DFT results

Task: estimate the r²SCAN+rVV10 with HSE06 band edges result for K2S (110) (Fm-3m) covered by GaP (110) (F-43m).
Answer: band offset VBM(GaP) − VBM(K2S) 1.76 eV and band offset CBM(GaP) − CBM(K2S) 0.62 eV

Q: What does r²SCAN+rVV10 with HSE06 band edges give for YTaO4 (11-1) (P2/c) covered by CdO (100) (Fm-3m)?
A: The band offset VBM(CdO) − VBM(YTaO4) is 0.71 eV and the band offset CBM(CdO) − CBM(YTaO4) is -4.04 eV.

Task: estimate the r²SCAN+rVV10 with HSE06 band edges result for TiO2 (100) (P42/mnm) covered by K2MgH4 (001) (I4/mmm).
Answer: band offset VBM(K2MgH4) − VBM(TiO2) 2.52 eV and band offset CBM(K2MgH4) − CBM(TiO2) 3.75 eV

Task: estimate the r²SCAN+rVV10 with HSE06 band edges result for P-31m BaSb2O6(10-12) on I4/mmm Ba4Sb2O(001).
Answer: band offset VBM(BaSb2O6) − VBM(Ba4Sb2O) -3.83 eV and band offset CBM(BaSb2O6) − CBM(Ba4Sb2O) 0.08 eV